Task: estimate the r2SCAN+rVV10//rev-vdW-DF2 result for cubic Sc2O3 in Ia-3 (remark: not checked against measurements; counts from a magnetic state of an element, which rev-vdW-DF2 finds nonmagnetic).
Answer: enthalpy of formation at 298 K from solid Sc and O₂ gas at 1 bar (harmonic approximation) -3.913 eV atom⁻¹

Task: estimate the rev-vdW-DF2 result for CrB-type scandium monosilicide.
Answer: Δ_fH at T = 298 K within the harmonic approximation -0.852 eV atom⁻¹

Task: estimate the rev-vdW-DF2 result for orthorhombic Ti₃B₄ (titanium boride) in No. 71 (remark: not checked against measurements).
Answer: Δ_fH at T = 298 K within the harmonic approximation -0.966 eV atom⁻¹

Q: What does optB88-vdW//rev-vdW-DF2 give for fluorite-type ScH2 in Fm-3m (remark: not checked against measurements)?
A: The enthalpy of formation at 298 K from solid Sc and H₂ gas at 1 bar (harmonic approximation) is -0.725 eV atom⁻¹.

Task: estimate the RPBE//rev-vdW-DF2 result for L10 PdZn in P4/mmm (remark: not checked against measurements; counts from a falsely ferromagnetic state of an element).
Answer: Δ_fH at T = 298 K within the harmonic approximation -0.552 eV atom⁻¹

Q: What does r2SCAN+rVV10//rev-vdW-DF2 give for tetragonal V₃P (vanadium phosphide) in No. 86 (remark: not checked against measurements)?
A: The ΔH_f(298 K) from V(s) and P(s, black), harmonic approximation is -0.746 eV atom⁻¹.

Q: What does rev-vdW-DF2 give for PdAl2 in Fm-3m (remark: counts from a falsely ferromagnetic state of an element)?
A: The Δ_fH at T = 298 K within the harmonic approximation is -0.628 eV atom⁻¹.

Q: What does optB88-vdW//rev-vdW-DF2 give for cubic Hf-Zn compound HfZn₂₂ in No. 227 (remark: not checked against measurements)?
A: The Δ_fH at T = 298 K within the harmonic approximation is -0.037 eV atom⁻¹.

Task: estimate the rev-vdW-DF2 result for orthorhombic Pd-Al compound Pd₅Al₃ in No. 55 (remark: counts from a falsely ferromagnetic state of an element).
Answer: Δ_fH at T = 298 K within the harmonic approximation -0.845 eV atom⁻¹

Task: estimate the r2SCAN+rVV10//rev-vdW-DF2 result for Nb2C in Pnma (remark: not checked against measurements).
Answer: Δ_fH at T = 298 K within the harmonic approximation -0.621 eV atom⁻¹

Q: What does rev-vdW-DF2 give for CrB-type vanadium monoboride (remark: not checked against measurements)?
A: The Δ_fH at T = 298 K within the harmonic approximation is -0.857 eV atom⁻¹.

Task: estimate the optB88-vdW//rev-vdW-DF2 result for Zr5Si4 in P41212.
Answer: Δ_fH at T = 298 K within the harmonic approximation -0.853 eV atom⁻¹

Q: What does rev-vdW-DF2 give for hexagonal HfBr₃ (hafnium tribromide) in No. 193 (remark: not checked against measurements; has imaginary modes; open d shells are described poorly without a U)?
A: The enthalpy of formation at 298 K from solid Hf and Br₂ gas at 1 bar (harmonic approximation) is -1.533 eV atom⁻¹.

Task: estimate the r2SCAN+rVV10//rev-vdW-DF2 result for V5Si3 in I4/mcm.
Answer: Δ_fH at T = 298 K within the harmonic approximation -0.634 eV atom⁻¹

Task: estimate the r2SCAN+rVV10//rev-vdW-DF2 result for rutile zinc fluoride in No. 136 (remark: not checked against measurements).
Answer: enthalpy of formation at 298 K from solid Zn and F₂ gas at 1 bar (harmonic approximation) -2.615 eV atom⁻¹

Task: estimate the r2SCAN+rVV10//rev-vdW-DF2 result for orthorhombic WOF₃ in No. 19 (remark: not checked against measurements; open d shells are described poorly without a U).
Answer: harmonic enthalpy of formation at 298 K from solid W, O₂ gas at 1 bar and F₂ gas at 1 bar -2.645 eV atom⁻¹